Formula  Symmetry  System  Theory  Remark  Result
wurtzite ZnO, 180° DW, (11-20) wall plane, V_O at the wall  -  armchair-type IDB, defect with net charge 0e, defect coverage of one per 116 Å², planar wall displacement  PBEsol on r²SCAN+rVV10 geometries  not checked against measurements  barrier for the wall to step through the defect (easier direction) 0.956 eV; barrier for the wall to step through the defect (harder direction) 0.957 eV; highest overall climb for the wall to pass the defect (easier direction) 1.058 eV; highest overall climb for the wall to pass the defect (harder direction) 1.058 eV; barrier for the same area of wall without the defect 0.956 eV
Ni2Al3 thermal ALD (Ni(Me-amd)2/purge/AlH(CH3)2/purge) on the Al-terminated (10-11) surface of Ni2Al3  -  doses: 10 Pa for 2 s then 100 Pa for 10 s, with 5 s purges, Me-amd: N,N'-dimethylacetamidinate  a mean-field microkinetic model on optB88-vdW//rev-vdW-DF2 (worse than guessing on published processes)  this model missed its lab check; growth from the precursor alone may be false; the precursor already loosens a ligand as it lands; the model has no sink for the precursor's carbon, so any that stays limits growth; saturation is unsure, as dense layers rebuild the surface; growth, with solid AlN favoured; the co-reactant alone keeps depositing its own metal  net Al growth per cycle (100 °C) 6.3 atoms/nm²; net Ni growth per cycle (100 °C) 4.1 atoms/nm²
gallium monoarsenide  -  scandium-vacancy pair (Sc_Ga–V_Ga), minimum-energy geometry along the jump path  r2SCAN  a rival form or path lies close; this method missed its lab check  lowest principal value of the elastic dipole (positive if it expands the crystal) (charge -3, Fermi level at the valence band top) -2.4 eV; middle principal value of the elastic dipole (positive if it expands the crystal) (charge -3, Fermi level at the valence band top) -0.6 eV; highest principal value of the elastic dipole (positive if it expands the crystal) (charge -3, Fermi level at the valence band top) -0.3 eV
hydroxylated m-HfO2(-111) (2.3 terminal OH nm⁻², 2.3 bridging OH nm⁻²)  -  reaction O-H* + SnI4 → O-SnI3* + HI (first ligand exchange), simulation box cross-sectional area: 1.31 nm2  r²SCAN+rVV10  -  zero-point correction to the activation barrier (from an intermediate) -0.14 eV; zero-point correction to the transition-state energy (relative to the separated reactants) -0.13 eV; zero-point correction to the adsorption energy before reaction 0.03 eV; zero-point correction to the reaction energy (from the separated reactants to the separated products) -0.15 eV
cyclic adsorbate cyclo[CH2CH2CH2CH2CH2CH2CH2CH2] on an Ir(100) slab  -  -  rev-vdW-DF2  this method missed its lab check on binding energies  harmonic free energy of adsorption at 10 Pa (200 °C) 0.31 eV; harmonic free energy of adsorption at 10 Pa (300 °C) 0.56 eV; harmonic free energy of adsorption at 10 Pa (400 °C) 0.81 eV
a-InGaO (In:Ga = 1:5)  -  O atom (bonded to 1 In and 2 Ga; 3.83 Å from the defect) at interstitial H (charge -1; as a hydroxyl; nearest metals Ga at 2.2 Å, Ga at 2.3 Å, Ga at 2.3 Å, Ga at 2.6 Å and Ga at 2.7 Å)  HSE06 on r²SCAN geometries  such values missed their lab check; a learned potential made the glass; metals trap two of the electrons, and in HSE06 such forms are almost never as stable as charge +1; includes a lasting rearrangement of the glass  quadrupole coupling C_Q of ¹⁷O 5.77 MHz
interstitial H near the interface of Si3N4 on Si(001)  -  1.5 Å into the amorphous Si3N4 from interface 2, bonded to 1 N at charge +1, bonded to 1 Si at charge -1  HSE06  one site in one model; its depth differs with its charge  net spin moment (charge state -1) 0.00 μB; length of the H atom's shortest bond, to Si (charge state -1) 1.463 Å; intrinsic atomic orbital (IAO) charge of the H atom (charge state -1) -0.18 e
encounter complex in the gas-phase protolytic reaction of MoO2Cl2 with CH3SH yielding MoO2(CH3S)Cl and HCl  -  spin-zero state  ωB97M-V//ωB97X-D3(BJ)  not checked against measurements  enthalpy at 298 K relative to the separated reactants -30.7 kJ/mol
bare anatase TiO2(101)  -  ordered monolayer of the sulfonic acid C10H5F17O3S (R-SO3H → RSO3* + H*, R = 1H,1H,2H,2H-perfluorodecyl, H* on a surface anion)  BEEF-vdW on rev-vdW-DF2 geometries  not checked against measurements; a small difference, which magnifies errors  reaction energy per added molecule (on going from 2.07 to 2.58 per nm², negative if favourable) -3.0 eV; reaction energy per added molecule (on going from 2.58 to 3.45 per nm², negative if favourable) -2.3 eV
CH3C* on NiSi(010) (Ni/Si termination, cell with b < a < c)  -  -  rev-vdW-DF2  -  net Bader charge on the adsorbate -1.45 e; work function change on adsorption (one adsorbate per 1.16 nm²) -0.22 eV; highest harmonic wavenumber of the adsorbate 2982 cm-1
a-GaZnO (Ga:Zn = 1:1)  -  O atom (bonded to 4 Zn; 2.82 Å from the defect) at an O vacancy holding one H (charge -1; as H on metal; the missing O was bonded to 2 Ga and 2 Zn; nearest metals Ga at 1.7 Å, Zn at 2.1 Å, Ga at 2.3 Å, Zn at 2.4 Å and Zn at 2.8 Å)  LAK on r²SCAN geometries  such values missed their lab check; a learned potential made the glass; it may ionize in a larger cell; metals trap two of the electrons  quadrupole coupling C_Q of ¹⁷O -0.83 MHz
the reaction HCOOH* → HCO* + OH* on Mo(110) precovered with 2.3 (EtCp) per nm²  -  1.75 nm² cell  rev-vdW-DF2  not checked against measurements  reaction energy (each species adsorbed separately) -1.29 eV
zinc blende carborundum  -  native silicon interstitial (Si_i), 3C polytype, charge +3, spin 1/2, about C3v symmetry, nucleus: Si with 4 C at 1.81 to 2.00 Å and 1 Si at 2.38 Å, 2.38 Å from the atom with the most spin, mean of 3 alike  r²SCAN on HSE06 geometries  the cell is far too small for this state  net spin on the atom (in its Voronoi cell) 0.014 electrons
a-Si3N4 with 4.3 NH2/nm² and 4.3 NH/nm²  -  etch step (*N)2(*NH)Si(NH2) + HF(g) → (*N)(*NH)SiF(NH2) + *NH (HF breaking the Si-N back bond (to *N), with a neighbouring group of the surface as the proton's relay), at the silicon atom originally bound to nitrogen at 1.71, 1.71, 1.81 and 1.85 Å, with the 1.85 Å bond being cleaved, 1.16 nm² slab model  r²SCAN+rVV10  one patch of a glass that a learned potential made; one site of one small amorphous model; the saddle covers only a later part of the step; the surface is metastable, as it has a lower form  zero-point correction to the activation barrier (from an intermediate) -0.14 eV; zero-point correction to the transition-state energy (relative to the separated reactants) 0.14 eV
decomposition of chemisorbed or physisorbed CH3CH(CH3)O to surface-bound CH3C(CH3)O and H on Si/Ti-terminated Ti5Si3(0001)  -  -  rev-vdW-DF2  the program warned about an electronic state; the barrier may be too low, as DFT didn't follow the whole path  C-H distance in the transition state (breaking bond) 1.74 Å; magnitude of the transition state's imaginary frequency (rigid slab) 349 cm-1; net Bader charge on the adsorbate in the transition state -1.24 e; zero-point correction to the forward barrier -0.18 eV
O vacancy near the interface of amorphous SiO2 on single-layer MoS2  -  4.5 Å into the amorphous SiO2 from interface 1, total charge 0, reaction: Si-Si + H2O → Si-OH + H-Si  HISS  one path at one site in one model; may include a change elsewhere in the stack; the products have a lower arrangement; not checked against measurements  energy of the final state relative to the neutral site alone and H2O in the gas -1.07 eV
film of HfO2 on SiO2-covered Si(001)  -  O atom (bonded to 2 Si at 1.60 to 1.61 Å with an angle of 135°; 4.0 Å from the defect's centre; 2.3 Å into the amorphous SiO2 from the SiO2/HfO2 interface nearest the channel's lower face) at an O vacancy (charge 0; 2.5 Å into the amorphous SiO2 from the Si/SiO2 interface at the channel's lower face) in a stack  r²SCAN ΔSCF on HSE06 geometries  atoms' shifts narrowly missed their lab check; one small model of the interface; atoms move off their sites  core-level O 1s binding-energy shift (relative to the mean line inside the amorphous SiO2 on the channel's upper face without the defect) 0.14 eV
Si(100)-(2×1):Cl with one Cl per dimer atom  -  etch step (*Si)2(*SiCl)SiCl + CF3(g) → (*Si)(*SiCl)SiCl(CF3) + *Si• (CF3• breaking the Si-Si back bond), simulation box with 1.18 nm² in-plane area  r²SCAN+rVV10  its k-points omit Γ, so the gap may be too wide  highest occupied level of the slab (before the step, relative to vacuum) -6.21 eV; lowest unoccupied level of the slab (before the step, relative to vacuum) -4.71 eV
interfacial As dangling bond (two Ga and one As back-bond) in Al2O3 on As-terminated GaAs(001)  -  1.6 Å into the GaAs from interface 2, the lower As-terminated (001) face of GaAs against Al2O3, total charge 0, reaction: As-H + H′2 → As-H′ + HH′  HSE06  one path at one site in one model; an end point may not be fully relaxed; the path dips below its start; the path dips below its end; not checked against measurements  reaction energy (final less initial state) 0.00 eV
O at the Σ9 (114)[1-10] symmetric tilt grain boundary in fcc Rh  -  interstitial site, solute coverage 0.82 atoms/nm²  LAK + Landauer transport  the same calculation in r2SCAN missed its lab check on pure metals' clean boundaries; may not be converged  specific resistance added to the clean boundary's 0.058 fΩ m²; specific resistance 0.457 fΩ m²; mean electron reflection probability 52.3 %; Landauer conductance per area 1.142 ×10¹⁵ S/m²
amorphous In-Zn oxide (In:Zn = 1:5)  -  Zn atom (bonded to 4 O; 3.11 Å from the defect) at two interstitial H from a split H2 (charge 0; as one H on metal and a hydroxyl; the metals nearest to either H are Zn at 1.7 Å, Zn at 1.7 Å, Zn at 2.3 Å, Zn at 2.4 Å and Zn at 2.6 Å)  r2SCAN  not checked against measurements; a learned potential made the glass; with the core hole its sign may differ  initial-state Zn 1s binding-energy shift (relative to its element's mean in the defect-free film) -0.08 eV; initial-state Zn 1s binding-energy shift (relative to the same atom without the defect) 0.03 eV
initially bare Al(100), then modified (added F: 9.4 per nm²)  -  recoil ejection of AlF from the surface, kick along the outward normal to the group AlF as a whole, which has 4 Al-F bonds to the surface and whose Al lies 2.09 Å below the highest atom, 1.27 nm² cell at 0 K, one trajectory after a recoil of 10.63 eV, the departing fragment being the kicked atoms with any ligands that hung on them, less any that have broken away  r²SCAN molecular dynamics  may be off, as the trajectory didn't conserve energy well  rise of the departing fragment (at 8.11 fs) 0.53 Å; rise of the departing fragment (at 16.87 fs) 1.02 Å; rise of the departing fragment (at 27.41 fs) 1.50 Å; rise of the departing fragment (at 40.27 fs) 2.01 Å; rise of the departing fragment (at 56.7 fs) 2.57 Å; rise of the departing fragment (at 73.41 fs) 3.03 Å
fluorinated m-ZrO2(-111), F areal density 18.0 × 10¹⁴ cm⁻²  -  reaction Zr* + 4 F* + 2 CH3SH(g) → Zr vacancy + ZrF2(SCH3)2(g) + 2 HF(g) at a top Zr atom (originally bonded to 6 F; already out on the surface, 6.4 Å from its lattice site), reconstructed surface, 1.33 nm² cell  r²SCAN+rVV10  this method missed its lab check on which materials etch; the surface has many rebuilt forms, and lower ones may exist; the surface is metastable, as it has a lower form  overall reaction energy per atom removed 4.37 eV
ferroelectric lithium metaniobate  -  substitutional iron on the lithium site (Fe_Li)  HSE06  less sure for a partly filled d or f shell; an unsure finite-size correction; the carriers may be the host's own; a charge may not be stable; the host's gap is unsure; this method missed its lab check  transition level above valence band (+7/+5) 0.62 eV; transition level below conduction band (+7/+5) 4.51 eV
clean AlN(10-10) slab  -  surface Al atom (bonded to 3 N, and to O of the adsorbate; level with the adsorbate-free surface's top heavy atom) beside reacted AlMe2(OiPr) (split into C4H10AlO (on Al and N) and CH3 (on Al)), adsorbate coverage of 0.59 per nm²  HSE06 ΔSCF on r²SCAN+rVV10 geometries  its lab check passed, but had no case like this; its calibration, in a metal, may not carry over; other products may be lower  core-level Al 2p3/2 binding energy (from the vacuum level of the adsorbate-free surface, calibrated to one measured line) 77.86 eV
bulk MgF2  P42/mnm  etch reaction MgF2(s) + 2 CH3SH(g) → Mg(SCH3)2(g) + 2 HF(g)  rev-vdW-DF2//r²SCAN+rVV10  only r2SCAN+rVV10 has a lab check's verdict  overall reaction energy per atom removed 5.25 eV
Sn on Zn's site with added H near the interface of amorphous Al2O3 on ZnO(11-20)  -  2.3 Å into the ZnO from interface 1  HSE06  one site in one model; not checked against measurements  binding energy (positive if bound) relative to a free H atom (charge +2 before and after) 1.28 eV; binding energy (positive if bound) relative to a free H atom (charge +1 before and after) 2.19 eV; binding energy (positive if bound) relative to a free H atom (Fermi level at the VBM of ZnO) 4.23 eV; binding energy (positive if bound) relative to a free H atom (Fermi level at mid-gap of ZnO) 2.97 eV; binding energy (positive if bound) relative to a free H atom (Fermi level at the CBM of ZnO) 2.09 eV
α-cristobalite SiO2(101) surface with 4.9 single silanol groups per nm²  -  band of the skeletal bend at CH bonded to two C and Hf (the lower in wavenumber of 2 such; 4 modes per cell) at the reacting site before the step O-Hf(C5H5)2Cl* + H2O → O-Hf(C5H5)2(OH)* + HCl (earlier: HfCp2Cl2 binds at O-H and loses Cl as HCl), computational cell 1.6 nm² in area  r²SCAN+rVV10  not checked against measurements  infrared intensity (per cell, field normal to the surface) 0.7 km/mol
aqueous Si-O scission with H3PO4 as the etching species (SiH(GeH3)2-OH cluster for SiGe)  -  reactants plus 3 explicit H2O, etchant conc. 1 M, direct non-adduct route  B3LYP-D4/C-PCM  this method missed its lab check  Gibbs energy rise at 25 °C (between the two points that set ωB97M-V's barrier) 65.3 kJ/mol
CHCO(ads) on RuAl(110) with Al/Ru termination  -  -  r²SCAN+rVV10//rev-vdW-DF2  the same calculation in rev-vdW-DF2 missed its lab check; the slab's lower magnetic state isn't used  formation energy (against CH4(g), H2O(g) and H2(g)) 2.56 eV
Si cluster model Si(SiH3)3-H undergoing Si-H oxidation by HOCl in water  -  3 extra explicit waters, c(etchant) = 1 mol/L, oxidation in one step  LC-ωPBE-D3(BJ)/SMD//B3LYP-D4  this method missed its lab check  Gibbs energy of the transition state relative to the separated reactants (Si-O forms, H-O forms, Si-H breaks, O-Cl breaks and H transfer, 25 °C) 163.5 kJ/mol
beta-gallia  C2/m, no. 12  lithium-tin pair (Li_Ga–Sn_Ga), minimum-energy configuration at every charge state  r2SCAN  not checked against measurements  relaxation volume (charge -1, Fermi level at the valence band top) 8.4 Å³; relaxation volume (charge -1, Fermi level at the conduction band bottom) 1.2 Å³; slope of the formation energy with tensile biaxial strain in the (001) plane (charge -1, Fermi level at the valence band top) -122 meV/%; slope of the formation energy with tensile strain under uniaxial stress along [100] (charge -1, Fermi level at the valence band top) -30 meV/%